HSE06 ΔSCF on r2SCAN+rVV10 geometries run on α-cristobalite SiO2(101) with 4.9 single silanols per nm², Cl atom (in ClH3NSi; bonded to Si) of the adsorbed product of the step O-SiHCl2* + NH3 → O-SiHCl(NH2)* + HCl (earlier: SiHCl3 binds at O-H and loses Cl as HCl), coverage 0.61 per nm² (remark: its lab check passed, but had no case like this; the product may have lower forms) finished: core-level Cl 2p3/2 binding energy (from the vacuum level of the adsorbate-free surface, calibrated to one measured line) = 206.00 eV
HSE06 ΔSCF on r2SCAN+rVV10 geometries run on bare (001) surface of monoclinic HfO2, Cl atom (bonded to Ta, and to Hf of the surface; Cl-Ta 2.41 Å, Cl-surface Hf 2.79 Å) of intact adsorbed TaCl5, coverage 0.95 per nm² (remark: its lab check passed, but had no case like this; the surface is metastable, as it has a lower form; at best metastable, as a reacted form is lower) finished: core-level Cl 2p3/2 binding energy (from the vacuum level of the adsorbate-free surface, calibrated to one measured line) = 205.30 eV